Zn5Ga7 (C2/m) was studied in r²SCAN, where its ρλ along the worst axis equals 10.4 ×10⁻¹⁶ Ω m². Within r²SCAN, Y4CAsS2 (I4/mmm) is found to have an electronic density of states at the Fermi level N(EF) of 0.20 per eV per atom. Within r2SCAN shifted to the HSE06 gap, Rb3U2NpO9 (P-3m1) is found to have an absorption threshold for vertical transitions at α = 1 μm⁻¹ of 4.06 eV, a calculated absorption onset relative to the band gap of 0.95 eV, an absorption threshold for vertical transitions at α = 10 μm⁻¹ of 5.26 eV, an optical absorption coefficient for vertical transitions at a wavelength of 589 nm of 0.00 per μm and a photovoltaic efficiency limit of a 0.5 μm film from direct optical transitions of 0.2 %. Within r²SCAN, Ba2Sc2Bi2S (I4/mmm) is found to have a Curie transition temperature of 116 K, a mean-field ordering temperature of 143 K, a Weiss temperature θW of 143 K and a total magnon bandwidth W_mag of 140 meV.